At the r²SCAN+rVV10//rev-vdW-DF2 level, the reaction Ru(hfac)2(CO)2(g) + 11 Zn(C2H5)2(g) → Ru(s) + 11 Zn(g) + 25 C2H4(g) + 6 CO(g) + 12 HF(g) (hfac: hexafluoroacetylacetonate) (remark: this method missed its lab check, putting depositions too far uphill) shows a ΔE_el for the reaction of 30.80 eV, a Gibbs reaction energy at 200 °C, all gases at 1 bar each of 0.81 eV, a Gibbs reaction energy at 300 °C, all gases at 1 bar each of -4.98 eV and a Gibbs reaction energy at 400 °C, all gases at 1 bar each of -10.70 eV.
At the RPBE//rev-vdW-DF2 level, the reaction Ni(EtCp)2(g) + 14 HCOOH(g) → Ni(s) + 28 CO(g) + 23 H2(g) (remark: this method missed its lab check, putting depositions too far uphill) shows a ΔE_el for the reaction of 29.21 eV, a Gibbs reaction energy at 200 °C, all gases at 1 bar each of -0.50 eV, a Gibbs reaction energy at 300 °C, all gases at 1 bar each of -5.44 eV and a Gibbs reaction energy at 400 °C, all gases at 1 bar each of -10.41 eV.
According to RPBE//rev-vdW-DF2, the reaction 1/3 Ru3(CO)12(g) + Al(CH3)3(g) → RuAl(s) + 3/2 C2H6(g) + 4 CO(g) (remark: this method missed its lab check, putting depositions too far uphill) has a ΔE_el for the reaction of 0.61 eV, a Gibbs reaction energy at 200 °C, all gases at 1 bar each of -2.01 eV, a Gibbs reaction energy at 300 °C, all gases at 1 bar each of -2.52 eV and a Gibbs reaction energy at 400 °C, all gases at 1 bar each of -3.03 eV.
According to optB88-vdW//rev-vdW-DF2, the reaction Mo(C6H6)2(g) + NH3(g) → MoN(s) + 6 C2H2(g) + 3/2 H2(g) (remark: this method missed its lab check, putting depositions too far uphill) has a ΔE_el for the reaction of 12.07 eV, a Gibbs reaction energy at 200 °C, all gases at 1 bar each of 6.85 eV, a Gibbs reaction energy at 300 °C, all gases at 1 bar each of 5.93 eV and a Gibbs reaction energy at 400 °C, all gases at 1 bar each of 5.00 eV.
According to optB88-vdW//rev-vdW-DF2, the reaction 5 Mo((CH3)3CN)2(N(CH3)2)2(g) + 3 SiH4(g) → Mo5Si3(s) + 10 CH3C(CH2)CH3(g) + 20 HCN(g) + 31 H2(g) (remark: this method missed its lab check, putting depositions too far uphill) has a ΔE_el for the reaction of 41.00 eV, a Gibbs reaction energy at 200 °C, all gases at 1 bar each of -2.14 eV, a Gibbs reaction energy at 300 °C, all gases at 1 bar each of -9.57 eV and a Gibbs reaction energy at 400 °C, all gases at 1 bar each of -17.05 eV.
At the r²SCAN+rVV10//rev-vdW-DF2 level, WCl6(g) + (3/2) Si2H6(g) = W(s) + 3 SiCl2(g) + (9/2) H2(g) (remark: this method missed its lab check, putting depositions too far uphill) shows a ΔE_el for the reaction of 1.22 eV, a Gibbs reaction energy at 200 °C, all gases at 1 bar each of -2.33 eV, a Gibbs reaction energy at 300 °C, all gases at 1 bar each of -2.99 eV and a Gibbs reaction energy at 400 °C, all gases at 1 bar each of -3.66 eV.
According to RPBE//rev-vdW-DF2, the reaction ZrCpCl3(g) + 7/6 Si3H8(g) → ZrSi2(s) + CpH(g) + 3/2 SiCl2(g) + 25/6 H2(g) (remark: this method missed its lab check, putting depositions too far uphill) has a ΔE_el for the reaction of 3.03 eV, a Gibbs reaction energy at 200 °C, all gases at 1 bar each of 0.41 eV, a Gibbs reaction energy at 300 °C, all gases at 1 bar each of -0.08 eV and a Gibbs reaction energy at 400 °C, all gases at 1 bar each of -0.58 eV.
According to optB88-vdW//rev-vdW-DF2, the reaction 4 W(s) + B2H6(g) → 2 W2B(s) + 3 H2(g) (remark: not checked against measurements) has a ΔE_el for the reaction of -1.29 eV, a Gibbs reaction energy at 200 °C, all gases at 1 bar each of -2.70 eV, a Gibbs reaction energy at 300 °C, all gases at 1 bar each of -2.92 eV and a Gibbs reaction energy at 400 °C, all gases at 1 bar each of -3.15 eV.
At the RPBE//rev-vdW-DF2 level, the reaction 3 Hf(N(CH3)2)4(g) + 5 (CH3)2NNH2(g) → Hf3N4(s) + 17 CH3NCH2(g) + 12 H2(g) + NH3(g) (remark: this method missed its lab check, putting depositions too far uphill) shows a ΔE_el for the reaction of 8.38 eV, a Gibbs reaction energy at 200 °C, all gases at 1 bar each of -9.74 eV, a Gibbs reaction energy at 300 °C, all gases at 1 bar each of -12.74 eV and a Gibbs reaction energy at 400 °C, all gases at 1 bar each of -15.77 eV.
According to r²SCAN+rVV10//rev-vdW-DF2, the reaction Ti(CH3)Cl3(g) + Si2Cl6(g) + 5 H2(g) → TiSi2(s) + CH4(g) + 9 HCl(g) (remark: this method missed its lab check, putting depositions too far uphill) has a ΔE_el for the reaction of 6.04 eV, a Gibbs reaction energy at 200 °C, all gases at 1 bar each of 4.14 eV, a Gibbs reaction energy at 300 °C, all gases at 1 bar each of 3.73 eV and a Gibbs reaction energy at 400 °C, all gases at 1 bar each of 3.33 eV.
At the r²SCAN+rVV10//rev-vdW-DF2 level, the reaction 8 Ti(CH3)Cl3(g) + SiCl4(g) + 4 H2(g) → TiSi(s) + 7 TiCl4(g) + 8 CH4(g) (remark: this method missed its lab check, putting depositions too far uphill) shows a ΔE_el for the reaction of -8.58 eV, a Gibbs reaction energy at 200 °C, all gases at 1 bar each of -8.10 eV, a Gibbs reaction energy at 300 °C, all gases at 1 bar each of -8.15 eV and a Gibbs reaction energy at 400 °C, all gases at 1 bar each of -8.18 eV.
According to rev-vdW-DF2, the reaction Cu(acac)2(g) + [Al(N(CH3)2)3]2(g) → Cu(s) + 2 Al(N(CH3)2)2(acac)(g) + 2 CH3NCH2(g) + H2(g) (acac: acetylacetonate) (remark: this method missed its lab check, putting depositions too far uphill) has a ΔE_el for the reaction of -0.10 eV, a Gibbs reaction energy at 200 °C, all gases at 1 bar each of -2.88 eV, a Gibbs reaction energy at 300 °C, all gases at 1 bar each of -3.37 eV and a Gibbs reaction energy at 400 °C, all gases at 1 bar each of -3.86 eV.
According to RPBE//rev-vdW-DF2, the overall deposition reaction MoOCl4(g) + 2 HCOOH(g) → Mo(s) + 2 CO2(g) + 1/2 O2(g) + 4 HCl(g) (remark: this method missed its lab check, putting depositions too far uphill) has a ΔE_el for the reaction of 2.81 eV, a Gibbs reaction energy at 200 °C, all gases at 1 bar each of 0.30 eV, a Gibbs reaction energy at 300 °C, all gases at 1 bar each of -0.14 eV and a Gibbs reaction energy at 400 °C, all gases at 1 bar each of -0.59 eV.